DFT results

Q: What does HSE06 give for Ta3Zr3VBi2 (space group P-62m)?
A: The ΔHf is -0.15 eV per atom.

Task: estimate the PET-OMat-S (machine-learned potential) result for CoCr2TiSe6 (space group R3).
Answer: ΔHf -0.57 eV per atom

Q: What does PBEsol give for Hf2RuAl3 (space group P63/mmc)?
A: The ΔHf is -0.57 eV per atom.

Q: What does PET-OMat-S (machine-learned potential) give for Nb5V2 (space group R-3m)?
A: The ΔHf is 0.05 eV per atom.